Simulation summary

linear response in PBEsol predicts that La<sub>2</sub>Th intermetallic (No. 166) has an electron-phonon interaction constant λ of 0.91.